Computed values

compound & symmetry & case & functional & remark & result \\
\hline
melt-quenched amorphous InGaZnO4 (quench rate 270 K/ps) & - & O atom (of a hydroxyl; neighbours Zn at 2.08 Å (which has 5 O), Zn at 2.11 Å (4 O), In at 2.19 Å (5 O); H at 0.975 Å; 0.98 Å from the defect) at interstitial H (charge +1; as a hydroxyl; nearest metals Zn at 2.5 Å, Zn at 2.5 Å, In at 2.7 Å, Ga at 3.0 Å and Ga at 3.0 Å) & HSE06 ΔSCF on r2SCAN geometries & a learned potential made the glass; without the cell's charged background, about 0.2 eV higher per unit of positive charge & O 1s XPS binding energy shift vs. the mean over O atoms in the defect-free film 1.97 eV \\
clean Ru(0001) surface & - & reaction Si(nPr)Cl3 → SiC3H7Cl* + Cl* + Cl* (in which further bonds part too; Si(nPr)Cl3 = trichloro(propyl)silane), surface cell area 1.01 nm² & r2SCAN+rVV10 & not checked against measurements; other bonds change too & E(adsorbed products) − E(separated reactants), with the surface annealed -4.07 eV \\
a-SiO2 with a surface OH coverage of 4.1 per nm² & - & reaction O-H* + MoF6 → O-MoF5* + HF at a full inhibitor layer of bis(dimethylamino)dimethylsilane (bound by SiMe2(NMe2)2 + H* → SiC4H12N* + C2H7N; 2.1 per nm²), surface cell area 1.45 nm² & optB88-vdW//r2SCAN+rVV10 & not checked against measurements; one patch of a glass that a learned potential made; the slab has a lower form & apparent activation energy relative to the separated reactants 0.56 eV; barrier height measured from the adsorbed state 1.38 eV; reaction energy to the adsorbed products, relative to the separated reactants 0.40 eV; reaction energy from the separated reactants to the separated products 0.07 eV \\
MoF6 on fluorinated alpha-Al2O3(0001) with 15.3 bridge-bonded F per nm² & - & undissociated, 0.73 molecules/nm² & ωB97M-V//r2SCAN+rVV10 & not checked against measurements & E_ads (negative for stable adsorption) -0.26 eV \\
bond-breaking step CCO* → C2* + O* on oxygen-precovered molybdenum (110), 10.7 O nm⁻² & - & supercell area of 1.12 nm² & harmonic transition-state theory on r2SCAN+rVV10//rev-vdW-DF2 & the same calculation in rev-vdW-DF2 missed its lab check on clean surfaces' barriers; the layer has a lower arrangement that the search missed; the barrier may be too high, as the path starts above the reactants' lowest state; the layer rearranges into a higher form than its reference, and a lower one may exist & log10 k_fwd (s⁻¹) at 200 °C -10.9; log10 k_fwd (s⁻¹) at 300 °C -7.1; log10 k_fwd (s⁻¹) at 400 °C -4.3 \\
diamond cubic Si & Fd-3m, No. 227 & substitutional Y atom, lowest formation energy configuration for each q & HSEsol & - & lowest principal value of the defect elastic dipole, q = +1, Fermi energy at the valence-band maximum (expansion positive) 1.9 eV; middle eigenvalue of the elastic dipole tensor, charge state +1, EF at the valence band maximum (positive for lattice expansion) 5.4 eV; maximum eigenvalue of the elastic dipole tensor Pij for q = +1 and EF = E_VBM (positive = expansive) 10.2 eV \\
a-HfO2 with a surface OH coverage of 6.7 per nm² & - & reaction HfCl4 → HfCl3* + Cl* at a full inhibitor layer of HCOOH (bound by HCOOH + OH* → CHO2* + H2O; 6.7 per nm²), less one molecule per cell,, surface cell area 1.19 nm² & optB88-vdW//r2SCAN+rVV10 & not checked against measurements; from a constrained structure, not a true saddle; one patch of a glass that a learned potential made & apparent activation energy relative to the separated reactants -0.28 eV; barrier height measured from the adsorbed state 0.99 eV; TS energy on the inhibited surface relative to that on the uninhibited surface, each at its best site 1.72 eV \\
amorphous In-Ga-Zn oxide (In:Ga:Zn = 2:1:2) & - & In atom (bonded to 5 O; to 6 O without the defect; 3.16 Å from the defect) at an O vacancy (charge 0; the missing O was bonded to 2 Ga and 1 Zn; nearest metals Ga at 1.4 Å, Ga at 1.7 Å, Zn at 2.0 Å, Zn at 3.0 Å and In at 3.2 Å) & r²SCAN & not checked against measurements; a learned potential made the glass; with the core hole its sign may differ & initial-state ΔBE(In 1s) vs. the In mean in the defect-free film 0.08 eV; change in the atom's initial-state In 1s binding energy on introducing the defect 0.01 eV \\